Simulation summary

formula & symmetry & theory & cell volume per atom [Å3/atom] \\
\hline
Ir2AgP2Cl & P4/nmm, No. 129 & DFT (r2SCAN) & 20 \\